First-principles data

Q: What does B1WC give for Sn4TeSeS6 [R3m]?
A: The volume is 24.5 Å³ per atom.

Task: estimate the rMS-RPBEl result for Ga2BP3 [Imm2, No. 44].
Answer: volume 17.3 Å³ per atom

Q: What does EAM (force field) give for ordered Zr0.5Ti0.5 [P-3m1, No. 164] ((2,2) superlattice)?
A: The volume is 20.6 Å³ per atom.

Q: What does PBEsol+D3(BJ)-ATM+SOC give for IrSF [P3m1] (at 4 GPa)?
A: The volume is 13.9 Å³ per atom.